DFT results

Crystal; System; Theory; Remark; G(reactant complex) − G(separated reactants) at 25 °C [kJ/mol]; G(TS1) − G(separated reactants) for Si–F formation at 25 °C [kJ/mol]; G_rel of the 1st intermediate (adduct, T = 25 °C, referenced to separated reactants) [kJ/mol]; Gibbs free energy of TS2 (Si–F bond formation with H transfer) relative to the separated reactants at 25 °C [kJ/mol]; ΔG(separated reactants → adduct Int2) at 25 °C [kJ/mol]; Gibbs energy of the third transition state relative to the separated reactants (Si-H breaks and H transfer, 25 °C) [kJ/mol]
Si–H bond-breaking reaction of the model silicon cluster Si(SiH₃)F₂-H with HF₂⁻ in water; 3 further explicit waters, etchant at 1 mol/L, associative path; PBE0-D3(BJ)/SMD//B3LYP-D4; this method missed its lab check; 21.9; 23.2; -0.4; 33.3; 31.0; 31.5